In<sub>2</sub>O<sub>3</sub>(111) (bixbyite, clean surface), surface In atom (bonded to 4 O, and to 2 F of the adsorbate; 1.2 Å below the adsorbate-free surface's top heavy atom) beside reacted F2 (split into 2 × F (on In)), coverage 0.56 × 10¹⁴ cm⁻² by r2SCAN ΔSCF on r2SCAN+rVV10 geometries (remark: its lab check passed, but had no case like this; its calibration, in a metal, may not carry over; other products may be lower) -> core-level In 3d5/2 binding energy (from the vacuum level of the adsorbate-free surface, calibrated to one measured line) 450.05 eV